{"compound": "process e⁻ + RuO(OH) → RuO⁻ + OH (DEA, gas phase)", "method": "r2SCAN-D4//ωB97X-D3(BJ)", "remark": "not checked against measurements; a ground state's spin is unsure", "thermochemical threshold energy at 0 K [eV]": 2.28}
{"compound": "electron-attachment-induced cleavage of vapor-phase TaF5(AsH3) into neutral TaF4(AsH3) and the atomic fluorine anion", "method": "PBE0-D3(BJ)//ωB97X-D3(BJ)", "remark": "not checked against measurements", "thermochemical threshold energy at 0 K [eV]": 2.81}